We ran HSE06 on MgBe$_2$ZnSe$_4$ [P$\bar{4}$2m, tetragonal] and found that its mean atomic volume is 20.7 Å3/atom. We ran LDA on Mg2ZnC3N6 [C2/m] and found that its mean atomic volume is 10.4 Å3/atom. We ran LDA on Ga$_2$B$_2$AsPSb$_2$ [C2, monoclinic] (remark: doubtful: the gap is so narrow that the bands may be inverted) and found that its hole effective mass (harmonic mean over directions) is 0.215 m_0. We ran r2SCAN on BaMgPH [P6$_3$mc, hexagonal] and found that its theoretical density is 3.473 g/cc, its average nearest-neighbour interatomic distance is 2.277 Å, its lattice constant a is 4.409 Å, its cell length c is 11.00 Å and its average distance from the Mg site to its first coordination shell is 1.897 Å. When PdTeSe [P3m1, trigonal] is calculated with r2SCAN, the formation energy from the elements is -0.33 eV per atom. When Al$_7$P$_3$As$_4$ [R3m, rhombohedral] (on the lattice of Ga7P3As4) is calculated with HSE06, the calculated direct band gap is 2.902 eV. We ran r2SCAN on MAX-phase Nb$_2$GaC (-1.5% biaxial strain in the (0001) plane) and found that its DOS near E$_F$ (about ±0.2 eV) is 0.395 states/eV per atom, its strain energy per atom is 5.751 meV/atom and its mean in-plane normal stress in the tension-positive convention is -4.476 GPa. We ran optB86b-vdW on TaIrCoNi [I$\bar{4}$m2, tetragonal] and found that its total magnetic moment per atom is 0.20 μ_B/atom. We ran LDA on TiVO$_4$ [Pnc2, orthorhombic] and found that its DOS near E$_F$ (about ±0.4 eV) is 0.460 states/eV per atom, its spin polarization near the Fermi level is 80.44 % and its largest atomic spin magnetic moment is 0.914 Bohr magnetons. We ran PBEsol on MnPd$_2$O$_6$ [P$\bar{3}$1m, trigonal] (remark: doubtful: it includes the strain energy of another functional's geometry) and found that its formation energy from the elements is -0.86 eV per atom. When SrK$_2$O$_2$ [C2/m, monoclinic] is calculated with MACE-MPA-0+D3(BJ) (machine-learned potential), the largest normal-mode wavenumber at the simulation cell's Brillouin-zone center is 367.6 cm^-1. We ran r2SCAN on MAX-phase Ta$_2$GaC (-1.2% uniaxial strain along [1-100]) and found that its cell length c is 13.61 Å, its theoretical density is 13.07 g/cc, its average nearest-neighbour interatomic distance is 2.326 Å, its shortest Ta nearest-neighbour distance is 2.167 Å, its maximum first-shell Ta–neighbour separation r$_{max}$ is 2.177 Å and its average Poisson strain is 0.356 %. When unstrained Ta2GaC (P63/mmc) is measured, c = 13.57 Å (X-ray diffraction) and the density is 13.05 g/cm³ (theoretical density from lattice parameters).